We ran DFT (PBEsol) on the (10-10) surface of Ti3TaSn2 (space group P-3m1) (t_film = 16.1 Å) and found that its average DOS within approximately ±0.2 eV of the Fermi level is 0.896 states/eV per atom.
When a (001)-oriented film of Au2Cu (around 11 Å in thickness) is calculated with hybrid DFT (HSE06), the theoretical VBM–CBM gap is 0.00 eV.